Pb3Hf2SnO9 (P3m1), Au substituting for Pb (site 3 of 3), 1 in 9
functional: DFT (PBEsol)
total magnetization of the cell: 1 μ_B
largest local magnetic moment (spin contribution): 0.344 μ_B

Ga2In5AlTe2Se6 (Pm)
functional: rev-vdW-DF2
mixing enthalpy with respect to R3m In3GaTeSe3 and R3m Al3GaTeSe3: -2.379 meV per atom

Al3IrLa (I4mm), (1 0 0) surface plane, film 6.4 angstroms in thickness
functional: DFT (r2SCAN)
work function Φ: 3.79 eV

Pd6BC (P312)
functional: DFT (r2SCAN)
enthalpy of formation: -0.06 eV/atom

Al5GaCo6 (Cmmm), (0 1 0) surface plane, film 12.0 angstroms in thickness
functional: DFT (r2SCAN)
E_surf: 2.39 J m-2

Sc3Zr3FeBi2 (P-62m), neutral Sc-on-Zr antisite, 27-atom cell, from the pure elements
functional: DFT (PBEsol)
formation enthalpy: -0.17 eV

Sr3Al2Ge2, (010) film, about 7 Å thick
functional: hybrid DFT (HSE06)
calculated electronic band gap: 0.00 eV

HfGeO4 (Cmmm), (0 1 0) surface plane, film 9.9 angstroms in thickness
functional: DFT (PBEsol)
E_surf: 1.38 J m-2

Ru2PbO6 (P-31m)
functional: DFT (PBEsol)
lowest optical phonon frequency at Γ (imaginary shown as negative): 59.19 cm-1

MgZn3SeTe3 (Cm), neutral Zn vacancy (next to 4 Te), 32-atom cell, from the pure elements
functional: hybrid DFT (HSE06)
remark: doubtful: it includes the strain energy of another functional's geometry
formation enthalpy: 3.31 eV

W2Ba3O9 (R-3c)
functional: DFT-LDA
calculated largest energy gap near the Fermi level: 3.430 eV
calculated energy gap between occupied and unoccupied states: 3.430 eV

AlB2-type TaB2 (P6/mmm), Y-for-Ta substitution, with 12.5% yttrium
functional: DFT (PBEsol)
D(E) averaged from about 0.4 eV below to about 0.4 eV above E_F: 0.297 states/eV per atom

La2Rh2Au (P4/mbm), neutral La interstitial, 30-atom cell
functional: DFT (r2SCAN)
largest displacement magnitude among host-lattice atoms: 0.998 Å

TaInO4 (C2/m), (0 0 1) surface plane, film 13.2 angstroms in thickness
functional: N12
remark: doubtful: it includes the strain energy of another functional's geometry
E_surf: 1.03 J m-2

AuPb2I7 (P-1)
functional: hybrid DFT (HSE06)
V/N: 42.4 Å³ per atom

Al3BAs3P (Cm)
functional: DFT (r2SCAN)
⟨d_NN⟩ for As: 2.255 Å
⟨d_NN⟩ for P: 1.985 Å

Y5Ge3 (P6_3/mcm), Sc-for-Ge substitution, with 16.7% scandium
functional: r2SCAN+SOC
D(E) averaged from about 0.4 eV below to about 0.4 eV above E_F: 0.795 states/eV per atom

Hf3Se (Cmcm), (110) surface, 10.1 Å film
functional: AM05
work function Φ: 3.15 eV

PtHf4S10 (C2/m), atomically thin sheet, thickness of 2 layers
functional: HSE06+D3(BJ)
E_vac − E_VBM: 6.84 eV

Pt4CaSi2 (P4_2/mnm), neutral Pt antisite on the Si site, 28-atom supercell, referenced to the pure elements
functional: OFR2
remark: doubtful: it includes the strain energy of another functional's geometry
formation enthalpy: 1.71 eV

In2GaPAs2 (P3m1), neutral Ga vacancy (next to 3 As and 1 P), 48-atom cell, from the pure elements
functional: DFT (PBEsol)
remark: doubtful
formation enthalpy: 3.38 eV

Nb2Cu, (001) film, about 9 Å thick, with Zr for the outermost Nb
functional: v2-sregTM
D(E) averaged from about 0.2 eV below to about 0.2 eV above E_F: 1.004 states/eV per atom

ZnAgZr4 (P4/mmm), (1 0 1) surface plane, film 9.4 angstroms in thickness
functional: BEEF-vdW
D(E) averaged from about 0.2 eV below to about 0.2 eV above E_F: 1.147 states/eV per atom

BaO3 (Aea2), (0 1 0) surface plane, film 3.6 angstroms in thickness
functional: TASK
E_vac − E_VBM: 3.96 eV